DFT results

[r²SCAN+SOC] Ga13CN [R3m, #160] (remark: doubtful: the cell and its end members may not have kept one structure): ΔH_mix relative to Ga13C2 (R-3m) and Ga13N2 (R-3m) = -17.32 meV/atom